[r2SCAN meta-GGA] tetragonal CuAg2SiS4 in I-4: sulfur electric field gradient (V_zz) = 8.33 ×10²¹ V/m², quadrupole asymmetry parameter for sulfur = 0.17, modulus of the sulfur nuclear quadrupole coupling e²Qq/h = 14.0 MHz, highest-frequency S NQR line = 7.02 MHz
[r2SCAN meta-GGA] rhombohedral ZrSc3Ag3Se8 in R-3m: silver electric field gradient (V_zz) = -1.55 ×10²¹ V/m², quadrupole asymmetry parameter for silver = 0.24, scandium electric field gradient (V_zz) = 0.198 ×10²¹ V/m², quadrupole asymmetry parameter for scandium = 0.89, modulus of the scandium nuclear quadrupole coupling e²Qq/h = 1.05 MHz, highest-frequency Sc NQR line = 0.206 MHz
[r2SCAN+rVV10] orthorhombic EuTlPS4 in Pnma: phosphorus electric field gradient (V_zz) = -0.33 ×10²¹ V/m², quadrupole asymmetry parameter for phosphorus = 0.15
[r2SCAN meta-GGA] Cr3AlB4 in Pmmm: aluminum electric field gradient (V_zz) = -0.93 ×10²¹ V/m², quadrupole asymmetry parameter for aluminum = 0.04, modulus of the aluminum nuclear quadrupole coupling e²Qq/h = 3.31 MHz, highest-frequency Al NQR line = 0.992 MHz